At the PBEsol on rescaled r²SCAN geometries level, the F-O pair (F off-centre on a vacant Ru site and interstitial O) in Ru (P63/mmc) (96-site supercell) (remark: not checked against measurements; may include binding to the vacancy beside F; the interaction reaches far, so further shells and periodic images may matter) shows a binding energy (of the most stable configuration found, positive if they attract) of 2.260 eV.
According to RPBE on rescaled r²SCAN geometries, the Ta-O pair (Ta on Mo's site and interstitial O) in Mo (Im-3m) (108-site supercell, 2.12 Å apart, sharing 2 host neighbours, O beside 3 Mo) (remark: not checked against measurements) has a binding energy (positive if they attract) of 0.267 eV.